DFT results

DD-PBE0 on r2SCAN geometries gives Sn_i in amorphous In2O3 (charge state +4, EF at midgap, averaged over the lowest-energy site of each cell) (remark: not checked against measurements; a learned potential made the glass) a solution energy (atomic Sn reference) of -8.17 eV.
optB86b-vdW on r2SCAN geometries gives silicon at the vanadium position (Si_{V}) in V2N (divanadium nitride) (P-31m) (remark: not checked against measurements) a heat of solution of silicon (references: bulk Si and bulk V) of 2.53 eV.
PBEsol on r2SCAN geometries gives hafnium at the vanadium position (Hf_{V}) in VN (vanadium(III) nitride) (P-6m2) (remark: not checked against measurements) a heat of solution of hafnium (references: bulk Hf and bulk V) of 1.08 eV.
RPBE on rescaled r2SCAN geometries gives S trapped at a vacancy of Ti in Ti2N (P42/mnm) (S next to 5 Ti and 4 N, including the vacancy's formation, S taken from S2 gas, removed Ti referred to the pure element) (remark: not checked against measurements) a solution energy without ZPE correction of 1.85 eV and an impurity solution energy after r2SCAN zero-point correction of 1.89 eV.
PBEsol on r2SCAN geometries gives yttrium at the silicon position (Y_{Si}) in Ni2Si (dinickel silicide) (Pnma) (remark: not checked against measurements) a heat of solution of yttrium (references: bulk Y and bulk Si) of 2.23 eV.
HSE06 on r2SCAN geometries gives an extra Co atom in amorphous TiSi2O6 (charge +3, Fermi level at mid-gap, mean over cells' lowest sites) (remark: not checked against measurements; a learned potential made the glass) a solution energy (atomic Co reference) of -2.32 eV.
optB86b-vdW on r2SCAN geometries predicts that cadmium in an interstitial position (Cd_{i}) in RuSi (ruthenium monosilicide) (Pm-3m) (remark: not checked against measurements; it pushes an atom of Si off its site) has a solution energy of Cd relative to bulk Cd of 7.54 eV.
DFT-r2SCAN gives boron in an interstitial position (B_{i}) in TaN (tantalum(III) nitride) (P-62m) (minimum-energy B_N kick-out configuration, B adjacent to 1 N, N host atoms displaced from lattice sites, B delivered from B2H6 with release of H2) (remark: not checked against measurements) a solution energy without ZPE correction of 3.51 eV and a zero-point-corrected energy of solution ΔE_sol of 3.20 eV.